[HSE06 under pressure (with r²SCAN's cells and pressures)] K3As7 in #146: volume deformation potential a_V of the HSE06 gap = 0.31 eV, derivative of the minimum direct HSE06 bandgap with respect to ln V = 0.20 eV